[LDA] Ag2CdSiS2Te2 [Fmm2]: density of states within about 0.4 eV of the Fermi energy = 0.079 states/eV per atom, highest Γ-point phonon frequency of the simulation cell = 450.9 cm^-1
[PBEsol] Au3BiSe4 [C2/m]: average distance from the Au site to its first coordination shell = 2.664 Å
[PET-OMAD-S (machine-learned potential)] CaYSn2 [Amm2] (remark: without LO-TO splitting): highest Γ-point phonon frequency = 195 cm^-1
[MACE-MPA-0 (machine-learned potential)] Ag4SiGeO6 [Cm]: min. optical phonon freq. at Γ (imag. as negative) = -26.88 cm^-1
[AFQMC] silicon dioxide [I-42d]: E_coh = 6.481 eV per atom; vs experiment: SiO2 (α-quartz, P3221): cohesive energy = 1859 kJ/mol (298 K, enthalpy of atomisation from thermochemical data)
[PBEsol] AuCoPd2As2 [P-4m2]: cell volume per atom = 15 Å3/atom
[PBEsol] ordered Mo0.75W0.25Se3 [R-3]: cell volume per atom = 21 Å3/atom
[mBJ] NaLiCd3O4 [Cm]: calculated bandgap energy = 2.2 eV
[HISS] CaCdGa3 [F222]: calculated bandgap energy = 0.0 eV
[LDA] ordered Sn0.25Si0.75 [Pmn21]: cell volume per atom = 22 Å3/atom
[WC] ordered K0.5Cs0.5MgP [P4mm]: calculated bandgap energy = 1.4 eV
[r2SCAN+SOC] theta-tantalum mononitride [P-6m2], ε_biax = -0.75% in the (10-10) plane: density of states within about 0.2 eV of the Fermi energy = 0.025 states/eV per atom, strain energy per atom = 3.177 meV/atom, half-trace of the in-plane stress tensor (compression negative) = -6.417 GPa